First-principles data

Compound & Symmetry & Case & Method & Result \\
\hline
Mg$_3$Zn$_3$S$_2$Se$_4$ & Cm, no. 8 & - & SevenNet-l3i5 (machine-learned potential) & incompressibility 53 GPa \\
Sr$_4$AsSbBr$_2$ & P2/m, no. 10 & - & r2SCAN & total (electronic + ionic) dielectric constant 13 \\
CaYSn$_2$ & Amm2, no. 38 & - & WC & density of electronic states g(E) within roughly 0.2 eV on either side of the Fermi level 0.640 states/eV per atom; Fermi velocity averaged over the Fermi surface 3.798 10⁵ m/s \\
AgAu2InSb2 & P-4m2 & - & AM05 & ΔE$_f$ -0.1 eV/atom \\
IrAu3 & Pm-3m & - & MS2 & ΔE$_f$ 0.4 eV/atom \\
InGaAlSb3 & Cm & - & r2SCAN & mean atomic volume 31 A^3/atom \\
NbMoGe$_2$ & Imm2, no. 44 & - & r2SCAN & density of electronic states g(E) within roughly 0.2 eV on either side of the Fermi level 0.622 states/eV per atom; Fermi velocity averaged over the Fermi surface 3.062 10⁵ m/s; Drude ħω_p (rms average over x, y and z) 3.377 eV; directionally averaged resistivity–mean free path product 16.15 10⁻¹⁶ Ω m² \\
B2 CoGa & - & biaxially strained by +3% in the (111) plane & LDA & softest optical mode frequency at q = 0 (negative if unstable) 206.1 1/cm \\
Ta$_2$Ru$_2$IrCo$_3$ & C2/m, no. 12 & - & r2SCAN & electron-phonon coupling constant λ 0.366; average distance an electron travels between collisions at 300 K 6.504 nm \\
MgHf$_2$Zn & P4mm, no. 99 & - & HSEsol+SOC & calculated VBM–CBM gap 0.0 eV \\
TiMnRhSn & F$\bar{4}$3m, no. 216 & - & r2SCAN & softest optical mode frequency at q = 0 (negative if unstable) 213.0 1/cm \\
FrPdO$_2$ & Cmcm, no. 63 & - & PET-MAD-S 1.6 (machine-learned potential) & ω$_{max}$(Γ) of the simulation cell 593.5 1/cm \\